{"compound": "(2×2)-O_hcp/Ru(0001) at θ_O = 0.25", "system": "Mo atom (bonded to 4 N, and to O and Ru of the surface) of intact adsorbed Mo(NtBu)2(NMe2)2, coverage 0.57 per nm²", "method": "r2SCAN+rVV10", "d_min(Mo–N) [angstrom]": 1.75, "largest bond length d(Mo–N) [angstrom]": 2.27, "adsorbate–surface Mo–O bond length [angstrom]": 2.04, "adsorbate–surface Mo–Ru bond length [angstrom]": 2.64, "height relative to the topmost heavy atom of the surface before adsorption [angstrom]": 1.3}